| Crystal | Symmetry | Case | Method | Formation energy [eV per atom] |
|---|---|---|---|---|
| monoclinic strontium iridium germanide (Sr<sub>2</sub>Ir<sub>2</sub>Ge) | C2/c | - | r²SCAN | -0.56 |
| monoclinic AgZn<sub>2</sub>O(BO<sub>3</sub>) | P2<sub>1</sub>/c | - | HSE | -1.54 |
| monoclinic sodium copper iron oxide (Na<sub>3</sub>Cu<sub>2</sub>FeO<sub>6</sub>) | C2/m | - | r²SCAN+U | -1.33 |
| MnAl2Si | P42nm | - | r²SCAN | -0.11 |
| rhombohedral ordered Ga<sub>0.5</sub>Al<sub>0.5</sub>O | R-3m | - | r²SCAN | -2.41 |
| hexagonal lanthanum beryllium scandium sulfide (La<sub>3</sub>BeScS<sub>7</sub>) | P6<sub>3</sub> | - | HSE | -2.13 |
| Bi17Sc6SbO36 | P1 | - | r²SCANh | -1.84 |
| orthorhombic copper aluminum tin sulfide (CuAlSnS<sub>4</sub>) | Imma | - | r²SCAN | -0.77 |
| cubic Ta-W compound Ta<sub>5</sub>W<sub>3</sub> | Im-3m | non-spin-polarized | r²SCAN+rVV10 | -0.06 |
| orthorhombic Y-Pt-Ga compound YPtGa | Pnma | - | r²SCAN | -1.20 |
| monoclinic lead mercury zinc oxide (PbHg<sub>8</sub>Zn<sub>7</sub>O<sub>16</sub>) | C2/m | non-spin-polarized | r²SCANh | -0.91 |
| trigonal bismuth indium telluride (Bi<sub>2</sub>In<sub>2</sub>Te<sub>5</sub>) | P-3m1 | - | rev-vdW-DF2 | -0.20 |
| orthorhombic hafnium iridium nitride (Hf<sub>6</sub>IrN<sub>4</sub>) | Cmcm | - | r²SCAN | -1.61 |
| layered perovskite KLaTiO<sub>4</sub> | - | - | HSE | -3.10 |
| orthorhombic yttrium platinum oxide (Y<sub>3</sub>PtO) | Cmcm | - | r²SCAN+rVV10 | -1.84 |
| monoclinic calcium terbium selenide (CaTb<sub>2</sub>Se<sub>4</sub>) | P2/m | - | r²SCAN+rVV10 | -2.22 |